Within hybrid DFT (HSE06), substitutional Pt in diamond cubic Si (overall spin moment 1 μB when the defect charge is +1, 0 μB when it is 0) (remark: the spin is unsure; such values missed their lab check) is found to have a FWHM at 0 K of the luminescence from hole capture by a centre of charge 0 of 0.11 eV.

A Si-on-N antisite adjacent to a N vacancy in β-Si3N4 (3-fold Si-coordinated N site (mean distance 1.74 Å) and 3-fold Si-coordinated N site (mean distance 1.74 Å), total magnetic moment 0 μB for q = -2 and 1 μB for q = -3) was studied in DD-r2SCAN (remark: such values missed their lab check), where its FWHM at 0 K of the luminescence from hole capture by a centre of charge -3 equals 0.55 eV.

Hf-site Na in baddeleyite-type HfO2 (overall spin moment 1 μB when the defect charge is -2, 0 μB when it is -3) was studied in DD-r2SCAN (remark: one charge is never the lowest (negative U); such values missed their lab check), where its PL FWHM (0 K, electron capture, initial charge -2) equals 0.62 eV.

Within hybrid DFT (HSE06), Mo at an interstitial site in wurtzite GaN (spin state with total moment 0 μB for defect charge +4 and 1 μB for defect charge +3, metastable form of the defect at charge +3) (remark: such values missed their lab check) is found to have a PL FWHM (0 K, electron capture, initial charge +4) of 0.45 eV.

Within DD-r2SCAN, Si-site Ga adjacent to H at an interstitial site in α-quartz SiO2 in P3221 (overall spin moment 1 μB when the defect charge is +1, 0 μB when it is 0) (remark: such values missed their lab check) is found to have a PL FWHM (0 K, electron capture, initial charge +1) of 0.76 eV.

Within HISS, C-site Cl in 4H-SiC in P63mc (at the h site of C, total magnetic moment 0 μ_B for q = +3 and 1 μ_B for q = +2, metastable configuration for q = +3) (remark: such values missed their lab check) is found to have a FWHM at 0 K of the luminescence from hole capture by a centre of charge +2 of 0.48 eV.

An O vacancy in monoclinic ZrO2 (at the O site with 3 Zr neighbors (average distance 2.09 Å), spin moment 1 μB in the +1 charge state and 0 μB in the 0 charge state, with the 0 charge state in a metastable structure) was studied in DD-r2SCAN (remark: the host also self-traps holes; such values missed their lab check), where its FWHM at 0 K of the luminescence from hole capture by a centre of charge 0 equals 0.51 eV.

Within HISS, Rh on Al's site in α-Al2O3 in R-3c (net spin 1 μB at charge +1 and 0 μB at charge 0) (remark: such values missed their lab check) is found to have a PL FWHM (0 K, electron capture, initial charge +1) of 0.73 eV and a FWHM at 0 K of the luminescence from hole capture by a centre of charge 0 of 0.72 eV.